{"formula": "Si(CH2CH2CF3)(OH)2-OSiH3 + HF + H3O⁺ Si-O bond-cleavage step in water, on a cluster model of a low-κ film or silane monolayer", "case": "associative mechanism, 3 additional explicit waters, preformed etchant complex at 1 mol/L", "xc": "LC-ωPBE-D3(BJ)/SMD//B3LYP-D4", "remark": "this method missed its lab check", "complexation free energy at 25 °C (reactant complex minus separated reactants) [kJ/mol]": 25.9, "Gibbs free energy of the first transition state (Si-F bond formation and 3 H transfers) relative to the separated reactants at 25 °C [kJ/mol]": 76.1, "Gibbs free energy at 25 °C of adduct intermediate Int1 referenced to the infinitely separated reactants [kJ/mol]": 37.5, "ΔG(separated reactants → TS2) at 25 °C (H transfer) [kJ/mol]": 56.7, "relative free energy at 25 °C of the adduct formed as the second intermediate, with the sum of the isolated reactants set to zero [kJ/mol]": 50.4, "Gibbs energy of the third reaction intermediate (adduct) minus the summed Gibbs energies of the individual reactants at 25 °C [kJ/mol]": 50.5}
{"formula": "wurtzite GaN with 8.33% Mg and 4.17% Ta on the cation sublattice", "case": "zero stress, single Ga42Mg4Ta2N48 SQS, homogeneous polarization switching via the nonpolar h-BN-like phase", "xc": "r²SCAN+rVV10", "mean anion displacement relative to the cations [Å]": 1.268, "average effective charge carried by an anion during switching [e]": -2.97}
{"formula": "third transition state in the aqueous cleavage of the Si-O bond of Si(OH)F2-OH by HF with H3PO4", "case": "3 further explicit waters, etchant at 1 mol/L, its parts already together, associative path; at this point: Si-O breaks", "xc": "ωB97M-V/SMD//B3LYP-D4", "remark": "a structure keeps a stray imaginary mode", "Wiberg bond index of the Si–O bond to the leaving group": 0.25, "intrinsic atomic orbital partial charge on the central silicon atom [e]": 2.06, "charge of the departing O atom in the intrinsic atomic orbital basis [e]": -0.69}
{"formula": "rhombohedral LAO", "sg": "R-3c, no. 167", "case": "Cu at the Al position, charge -2, atom: Al with 6 O at 1.80 to 1.93 Å, 3.9 Å from the defect", "xc": "r²SCAN ΔSCF", "remark": "such values missed their lab check, which had only other elements", "Al 2p core-electron binding energy shift (ΔCEBE) relative to the pristine lattice [eV]": -0.49, "initial-state Al 2p binding-energy shift with respect to the pristine crystal [eV]": -0.43, "final-state contribution to the Al 2p core-level shift relative to the perfect crystal [eV]": -0.06}
{"formula": "amorphous In-Ga-Zn oxide (In:Ga:Zn = 1:1:4)", "case": "O atom (bonded to 1 In and 3 Zn; 2.75 Å from the defect) at an O vacancy (charge +2; the missing O was bonded to 1 Ga and 2 Zn; nearest metals Zn at 2.1 Å, Zn at 2.3 Å, Ga at 2.9 Å, Zn at 3.1 Å and Zn at 3.2 Å)", "xc": "LAK on r²SCAN geometries", "remark": "such values missed their lab check; a learned potential made the glass", "C_Q (e²qQ/h) of ¹⁷O [MHz]": -0.87}
{"formula": "clean m-ZrO2(-111)", "case": "surface Zr atom (bonded to 6 O, and to O of the adsorbate; 1.3 Å below the adsorbate-free surface's top heavy atom) beside intact adsorbed AlMe2(OiPr), areal coverage of 0.75 per square nanometer", "xc": "PBEsol ΔSCF on r²SCAN+rVV10 geometries", "remark": "its lab check passed, but had no case like this; its calibration, in a metal, may not carry over; less sure for a transition metal in a compound", "binding energy E_b of the zirconium 3d5/2 level with respect to the vacuum level of the surface without adsorbates (calibrated to one measured line) [eV]": 186.45}
{"formula": "reaction of the F⁻ anion with SiF3–Ge(GeH3)3 (model compound for SiGe) that cleaves the Si–Ge linkage in water", "case": "plus 3 explicit H2O, etchant conc. 1 M, proceeding associatively", "xc": "ωB97M-V/SMD//B3LYP-D4", "remark": "this method missed its lab check; rough, as its top isn't a saddle; ωB97M-V's barriers for Ge and SiGe are far above those from measured etch rates", "ΔG‡(25 °C, largest rise from reactants or any earlier minimum) [kJ/mol]": 31.3, "common logarithm of the transition-state theory (TST) rate per bond per second in 1 molar etchant at 25 °C": 7.3, "decimal logarithm of the second-order Eyring rate coefficient per bond in dm³ mol⁻¹ s⁻¹ at 25 °C and infinite dilution": 7.3}
{"formula": "pristine C54 TiSi2(001)", "case": "surface Ti atom (bonded to H and 8 Si; 0.1 Å below the adsorbate-free surface's top heavy atom) beside intact adsorbed W(NtBu)2(NMe2)2, areal coverage of 0.64 per square nanometer", "xc": "RPBE ΔSCF on r²SCAN+rVV10 geometries", "remark": "its lab check passed, but had no case like this; the thin slab distorts; the surface is metastable, as it has a lower form; partly dissociated, with a bond stretched by over 18%; a bond of the surface opens", "binding energy offset of the titanium 2p3/2 photoemission peak from the substrate's own peak [eV]": 0.21}
{"formula": "an extra Ag atom in amorphous TaB2", "case": "relaxed from the largest voids, mean over sites", "xc": "PBEsol on r²SCAN geometries", "remark": "the same calculation in r2SCAN missed its lab check; a learned potential made the glass; other atoms move most in some hops; an estimate, as the glass settled further at some sites; single hops understate the barrier to diffusion", "solution energy at the saddle point of the lowest-barrier hop, relative to bulk Ag [eV]": 4.79}
{"formula": "Al vacancy near the interface of Al0.25Ga0.75N strained in-plane to the GaN(0001) lattice", "case": "3.5 Å into the Al0.25Ga0.75N from interface 2, the N-face (000-1) of GaN against Al0.25Ga0.75N, site bonded to 4 N", "xc": "TASK", "remark": "one site in one model; one charge is only metastable; the defect moves or rebonds away from this site; a broken-symmetry spin state; the same calculation in HSE06 missed its lab check", "(+2/+1) charge transition level above the VBM of GaN [eV]": -0.33}
{"formula": "Zn4SeS3", "sg": "P-43m, no. 215", "case": "Sb at the Zn position, ordered alloy, at the chemical-potential limit that minimizes the defect formation energy, μ_Sb = 0 eV and μ_Zn = -1.23 eV referenced to the elements", "xc": "r²SCAN with HSE06 band edges", "remark": "not checked against measurements", "energy of formation for net charge +2 with the electron chemical potential at the VBM [eV]": -0.02, "energy of formation for net charge +1 with the electron chemical potential at the VBM [eV]": 0.35, "energy of formation for net charge 0 with the electron chemical potential at the VBM [eV]": 2.42, "energy of formation for net charge -1 with the electron chemical potential at the VBM [eV]": 5.13, "energy of formation for net charge -2 with the electron chemical potential at the VBM [eV]": 8.42, "energy of formation for net charge -3 with the electron chemical potential at the VBM [eV]": 11.95}
{"formula": "SiH2CH3 on Si-terminated tetragonal MoSi2(112) in the presence of preadsorbed bromine (6.5 × 10¹⁴ atoms/cm²)", "case": "slab area 1.24 × 10⁻¹⁴ cm² per cell", "xc": "rev-vdW-DF2", "remark": "the surface itself rearranges; the layer rearranges into a higher form than its reference, and a lower one may exist; the layer has a lower arrangement that the search missed", "shortest bond between an Si atom of the adsorbate and an Si atom of the surface [Å]": 2.37, "d(C–H) in the adsorbate [Å]": 1.10, "d(C–Si) in the adsorbate [Å]": 1.88, "r_max(Si–H), adsorbate-internal bonds [Å]": 1.50}
{"formula": "rutile tin dioxide", "case": "Sc at the Sn position, charge +1, spin 1, about C2v symmetry, nucleus: Sn with 6 O at 2.04 to 2.07 Å, 4.73 Å from the atom with the most spin, mean of 2 alike", "xc": "r²SCAN on HSE06 geometries", "∫(ρ↑ − ρ↓) dV over the atom's Voronoi cell [electrons]": -0.001}
{"formula": "Mg_i in amorphous Hf41Si11N48", "case": "optimized from starting points in the largest free-volume pockets, avg. over sites", "xc": "DFT-r2SCAN", "remark": "a learned potential made the glass", "Q_B(Mg), relaxed site [e]": 1.63, "Mg Bader volume at the local minimum [Å3]": 5.7, "local moment on the Mg atom at its resting site [Bohr magnetons]": 0, "d_NN of Mg at its relaxed site [Å]": 2.07}
{"formula": "amorphous Ga-Zn mixed oxide with a molar Ga-to-Zn ratio of 1:5", "case": "O atom (bonded to 1 Ga and 2 Zn at 1.79 to 1.90 Å), pristine structure from quench run 4", "xc": "r²SCAN with semicore states", "remark": "such values missed their lab check; a learned potential made the glass", "C_Q (e²qQ/h) of ¹⁷O [MHz]": 5.15}
{"formula": "CH3CH(CH3)OH(ads) → CH3C(CH3)OH(ads) + H(ads) on Ir(111) at a CO precoverage of 7.8 nm⁻²", "case": "slab area 1.03 × 10⁻¹⁴ cm² per cell", "xc": "harmonic transition-state theory on rev-vdW-DF2", "remark": "this method missed its lab check on clean surfaces' barriers; the barrier may be too high, as the path starts above the reactants' lowest state; the layer rearranges into a higher form than its reference, and a lower one may exist; the barrier may be too low, as DFT didn't follow the whole path; any barrier to entering the layer is left out; may be too fast, as any rise to the separated fragments isn't counted", "log10(reaction probability per collision from the gas) at 300 °C, site blocking by the layer ignored": -5.4}
{"formula": "polar-oriented Al0.25Ga0.75N with Si3N4 overlayers", "case": "Si atom (bonded to 4 N at 1.65 to 1.88 Å; 1.8 Å from the defect's centre; 2.9 Å into the amorphous Si3N4 from the interface at the N face (000-1) of Al0.25Ga0.75N) at an N vacancy (charge +3; 2.3 Å into the amorphous Si3N4 from the interface at the N face (000-1) of Al0.25Ga0.75N) in a stack", "xc": "DFT-HSE06", "remark": "one small model of the interface; includes a wider rearrangement of the stack; atoms move off their sites; the defect has rebonded away from its first site; a lower structure may be missing", "q_Si (IAO, ground state) [e]": 1.50}
{"formula": "carbon", "sg": "Fd-3m, no. 227", "case": "Be-vacancy complex, net magnetization 1 μB (q = +1), 0 μB (q = 0)", "xc": "DFT-HSE06", "(+1/0) charge transition level above the VBM [eV]": 0.05, "(+1/0) charge transition level below the CBM [eV]": 5.24}
{"formula": "thermal ALD of NiAl on Al/Ni-terminated NiAl(110) from Ni(dmap)2, then Al(CH3)3", "case": "doses: 10 Pa for 2 s then 100 Pa for 10 s, with 5 s purges, dmap: 1-dimethylamino-2-propoxide", "xc": "a mean-field microkinetic model on optB88-vdW//rev-vdW-DF2 (worse than guessing on published processes)", "remark": "this model missed its lab check; growth from the precursor alone may be false; the model has no sink for the precursor's carbon, so any that stays limits growth; self-limited growth, with solid C favoured; the amount may depend on the film's assumed reach; not yet steady; growth that counts as self-limited may still rise with the dose", "net Al gain per ALD cycle at a substrate temperature of 300 °C [atoms/nm²]": 16, "net Ni gain per ALD cycle at a substrate temperature of 300 °C [atoms/nm²]": 22}
{"formula": "BiSbTe3", "sg": "P2/m", "case": "interstitial B, an ordered alloy, with the pure elements as reservoirs", "xc": "rev-vdW-DF2 with HSE06 band edges", "remark": "an unsure finite-size correction; a lower state may be missing; not checked against measurements", "formation energy with the Fermi level at midgap [eV]": 2.26, "most stable charge state with the Fermi level at midgap [e]": 1}
{"formula": "amorphous In-Ga-Zn oxide (In:Ga:Zn = 2:1:3)", "case": "O atom (neighbours Zn at 1.83 Å (which has 3 O), Zn at 1.96 Å (4 O), Zn at 2.02 Å (4 O), In at 2.40 Å (6 O); 2.82 Å from the defect) at an O vacancy (charge +2; the missing O was bonded to 1 Ga and 3 Zn; nearest metals Zn at 2.2 Å, Ga at 2.2 Å, Zn at 2.2 Å, Zn at 2.6 Å and Ga at 3.2 Å), 1 eV broadening, energy scale calibrated to ZnO's measured peak", "xc": "LAK with a full core hole on r²SCAN geometries", "remark": "such values missed their lab check; a learned potential made the glass; includes a lasting rearrangement of the glass", "E_onset (O K-edge, σ = 0.25 Mb) [eV]": 531.50, "normalized first moment of the O K-edge XAS spectrum over 528–548 eV [eV]": 538.47, "O K-edge XAS peak position (1st of 6 peaks) [eV]": 532.8, "O K-edge NEXAFS peak energy (2nd peak out of 6) [eV]": 534.2, "hν at O K-edge XAS peak 3 of 6 [eV]": 535.5, "O K-edge XANES peak energy (peak 4 of 6) [eV]": 541.2}
{"formula": "hydroxylated α-Al2O3(1-102) surface with 4.1 terminal and 4.1 bridging OH groups per nm²", "case": "loss peak (mostly the bend of OH bonded to three Al) in the infrared difference spectrum (after less before, reacting groups only, field normal to the surface, 20 cm-1 line width) of the step O-H* + SiMe3(NMe2) → O-SiMe3* + HNMe2, computational cell 1.2 nm² in area", "xc": "r²SCAN+rVV10", "remark": "not checked against measurements; the product may have lower forms", "per-cell reduction in infrared intensity I_IR, from peak height as a single-line equivalent [km/mol]": 19}
{"formula": "gaseous AlOI", "case": "name: iodooxoaluminium", "xc": "binary-encounter-Bethe (BEB) theory on G0W0 levels//ωB97X-D3(BJ)", "remark": "not checked against measurements", "σ_ion (total, electron impact, 12 eV) [Å²]": 0.572, "σ_ion (total, electron impact, 15 eV) [Å²]": 2.29, "σ_ion (total, electron impact, 20 eV) [Å²]": 4.79, "σ_ion (total, electron impact, 30 eV) [Å²]": 7.72, "σ_ion (total, electron impact, 50 eV) [Å²]": 9.68, "σ_ion (total, electron impact, 70 eV) [Å²]": 9.82}
{"formula": "amorphous In-Ga oxide (In:Ga = 1:5)", "case": "O atom (bonded to 1 In and 2 Ga; 3.02 Å from the defect) at an O vacancy holding one H (charge +1; as H on metal; the missing O was bonded to 1 In and 2 Ga; nearest metals Ga at 1.6 Å, In at 2.3 Å, Ga at 2.7 Å, Ga at 2.9 Å and Ga at 3.2 Å)", "xc": "DFT-r2SCAN", "remark": "not checked against measurements; a learned potential made the glass; includes a lasting rearrangement of the glass; without the cell's charged background, about 0.2 eV higher per unit of positive charge; with the core hole its sign may differ", "initial-state O 1s core-level binding energy shift relative to the O average in the defect-free film [eV]": 0.14, "ΔE_B(O 1s, initial state) with respect to the same site in the defect-free cell [eV]": 0.15}